{"compound": "Ti2Mn2Co2GaAl", "space_group": "P-4m2, no. 115", "method": "PET-OMat-S (machine-learned potential)", "formation energy per atom [eV/atom]": -0.40}
{"compound": "Zr2GeSbTe2", "space_group": "P-4m2", "method": "HSE06+D3(BJ)", "calculated bandgap energy [eV]": 0.00}
{"compound": "Ru3Ni3Ge2Si2", "space_group": "Cm, no. 8", "system": "under biaxial strain of -0.5% in the (010) plane", "method": "PBEsol", "average DOS within approximately ±0.2 eV of the Fermi level [states/eV per atom]": 0.685, "energy relative to the unstrained structure [meV per atom]": 0.471, "average in-plane stress (σ_xx + σ_yy)/2 (tensile > 0) [GPa]": -1.149}
{"compound": "TaGe", "space_group": "F-43m, no. 216", "method": "revTPSS", "average DOS within approximately ±0.2 eV of the Fermi level [states/eV per atom]": 0.794, "mean Fermi velocity ⟨v_F⟩ [10⁵ m/s]": 3.957}
{"compound": "V3Se4", "space_group": "P-1, no. 2", "method": "PBEsol+DMFT", "long-time d-shell moment in the paramagnet (maximum over sites) [Bohr magnetons]": 2.145, "largest instantaneous d-shell moment m_inst [Bohr magnetons]": 2.574}
{"compound": "NbW3S4Se4", "space_group": "P-6m2, no. 187", "method": "PBEsol+DMFT", "long-time d-shell moment in the paramagnet (maximum over sites) [Bohr magnetons]": 0.221, "largest instantaneous d-shell moment m_inst [Bohr magnetons]": 1.709, "mass enhancement m*/m": 1.114}
{"compound": "C3H3IN2O3", "space_group": "P21/m", "method": "r2SCAN+rVV10", "remark": "doubtful", "hole conductivity effective mass (directional harmonic mean) [m₀]": 2.037}
{"compound": "Nb2O5 (niobium pentoxide)", "space_group": "P-1, no. 2", "system": "external pressure of 16 GPa", "measured": "Nb2O5 (orthorhombic, Pbam) at ambient pressure: band gap 3.5 eV", "method": "HSE06+D3", "calculated minimum direct band gap [eV]": 3.716, "hole conductivity effective mass (directional harmonic mean) [m₀]": 1.020}